Within HSE06 on r²SCAN geometries, an O atom (bonded to 2 In and 1 Ga; 2.90 Å from the defect) at interstitial H (charge -1; as H on metal; nearest metals In at 1.8 Å, In at 2.0 Å, Ga at 3.0 Å, Ga at 3.0 Å and In at 3.1 Å) in amorphous InGaZnO4 (remark: such values missed their lab check; a learned potential made the glass; usually not the lowest form at this charge; includes a lasting rearrangement of the glass) is found to have a C_Q(¹⁷O) of 5.18 MHz.